At the HSE06 on r2SCAN+rVV10 geometries level, monolayer boron phosphide on a polar monolayer of α-In2Se3-type Ga2Se3 (2×2 on √3×√3 cells, rotated by 30°, the polar layer strained to fit, as the polar layer's dipole switches from away from boron phosphide to toward it) (remark: not checked against measurements) shows a change in the valence band offset (boron phosphide's edge minus the polar layer's) of -1.273 eV, a change in the conduction band offset (boron phosphide's edge minus the polar layer's) of -1.847 eV and a change in the mean electrostatic potential at boron phosphide's atoms relative to the polar layer's of 1.280 V. According to HSE06 on r2SCAN+rVV10 geometries, monolayer ZrS2 on a polar monolayer of CuInP2Se6 (√3×√3 on 1×1 cells, rotated by 30°, the polar layer strained to fit, as the polar layer's dipole switches from away from ZrS2 to toward it) (remark: not checked against measurements) has a change in valence band offset (ZrS2 VBM minus polar-layer VBM) of -0.325 eV, a Δ[E_CBM(ZrS2) − E_CBM(polar layer)] of -0.338 eV and an average ESP shift at ZrS2 sites relative to polar-layer sites of 0.335 V.